Simulation summary

Si3GeSn2 (space group Imm2); PBE; K0 59 GPa
MoReS3Te (space group P3m1), neutral interstitial rhenium, 24-atom supercell, referenced to the pure elements; PBE+D3(BJ); E_form 2.92 eV
AuAlS3 (space group Cc); PET-OMat-S (machine-learned potential); atomic volume 20.7 Å³ per atom
YSi2TaO8 (space group I-4m2), neutral vacancy on the oxygen sublattice (site 1 of 2), 36-atom supercell, referenced to the pure elements; r2SCAN; E_form 5.69 eV